According to r2SCAN, InLa3Mg2 in P-3m1, No. 164 has a formation energy from the elements of -0.31 eV per atom.
According to r2SCAN, Cr4AlB4 in Immm has a formation energy from the elements of -0.41 eV per atom.
According to r2SCAN, chalcopyrite MgP2Sn has a formation energy from the elements of -0.41 eV per atom.
According to r2SCAN, ClNi2Po2 in P3m1, No. 156 has a formation energy from the elements of -0.28 eV per atom.
According to r2SCAN, H2Mg2Pt in I4/mmm, No. 139 has a formation energy from the elements of -0.34 eV per atom.
According to r2SCAN+rVV10, Cs2NiSb2 in Cmmm has a formation energy from the elements of -0.44 eV per atom.
At the PBEsol level, CoMoP in P4/nmm, No. 129 shows a formation energy from the elements of -0.63 eV per atom.
According to r2SCAN, ThP2 in P21/m has a formation energy from the elements of -1.26 eV per atom.
According to r2SCAN, GaHg8Lu in R-3m, No. 166 has a formation energy from the elements of -0.04 eV per atom.
At the r2SCAN level, Be4Cu3Ni in Im-3m, No. 229 shows a formation energy from the elements of -0.18 eV per atom.
According to r2SCAN+rVV10, BiK in P2_12_12_1, No. 19 has a formation energy from the elements of -0.47 eV per atom.
At the r2SCAN level, KO3Pa in P4/mbm, No. 127 shows a formation energy from the elements of -3.37 eV per atom.